Calculated properties

palladium zinc phosphide (PdZnP4) (Pc, #7), Au substitutional on Pd (AuPd), substituted fraction x = 1/4; revPBE (remark: doubtful: it includes the strain energy of another functional's geometry); substitution energy E_sub: 1.4 eV
intermetallic PdAu (R-3m, #166), Zn substitutional on Au (ZnAu), substituted fraction x = 1/16; LDA; substitution energy E_sub: -1.1 eV
yttrium scandium gallium nitride (YScGaN3) (P3m1, #156), Ca substitutional on Sc (CaSc), substituted fraction x = 1/4; PBEsol; substitution energy E_sub: 3.2 eV
pyrite-type PdSe2, Te substitutional on Se (TeSe), substituted fraction x = 1/16; r²SCAN; substitution energy E_sub: 0.1 eV
hafnium titanium nitride (Hf5TiN6) (P-3m1, #164), Zr substitutional on Hf (ZrHf) (site 2 of 3), substituted fraction x = 1/20; r²SCAN; substitution energy E_sub: -0.1 eV
NaGe3P3 (Pmc2_1, #26), Si substitutional on P (SiP) (site 1 of 3), substituted fraction x = 1/12; PBE; substitution energy E_sub: 1.4 eV
ordered Ga0.5Al0.5As0.375Sb0.625 (P1, #1), Sn substitutional on Ga (SnGa) (site 1 of 4), substituted fraction x = 1/8; r²SCAN+D3(BJ)+SOC (remark: doubtful: it includes the strain energy of another functional's geometry); substitution energy E_sub: 1.0 eV
intermetallic Pt3NiAl4 (R3, #146), Li substitutional on Ni (LiNi), substituted fraction x = 1/4; PBEsol; substitution energy E_sub: 0.2 eV
Pt3PdSi2 (C222), Au substituting for Pd, 1 in 4; PBEsol (remark: doubtful: it includes the strain energy of another functional's geometry); substitution energy E_sub: 1.3 eV
GaB2As3 (P3m1, #156), C substitutional on B (CB) (site 1 of 2), substituted fraction x = 1/8; r²SCAN; substitution energy E_sub: 3.0 eV
WZ GaAs, Pb substitutional on Ga (PbGa), substituted fraction x = 1/24; LDA (remark: doubtful); substitution energy E_sub: 1.7 eV
scheelite-type HfGeO4, In substitutional on Ge (InGe), substituted fraction x = 1/4; PBE; substitution energy E_sub: 2.7 eV
Zr4C3N (R-3m, #166), O substitutional on N (ON), substituted fraction x = 1/4; PBE; substitution energy E_sub: -1.9 eV
palladium germanide (Pd2Ge) (P31m, #157), Si substitutional on Ge (SiGe) (site 1 of 2), substituted fraction x = 1/9; PBEsol; substitution energy E_sub: -0.5 eV
Zr3Ge3N8 (C2, #5), Al substitutional on Ge (AlGe) (site 2 of 2), substituted fraction x = 1/6; vdW-DF2 (remark: doubtful: it includes the strain energy of another functional's geometry); substitution energy E_sub: -2.7 eV
ordered Hf0.25Ti0.75Si2 (C222, #21), Ge substitutional on Si (GeSi) (next to 5 Si and 5 Ti), substituted fraction x = 1/24; SevenNet-0 (machine-learned potential); substitution energy E_sub: 0.2 eV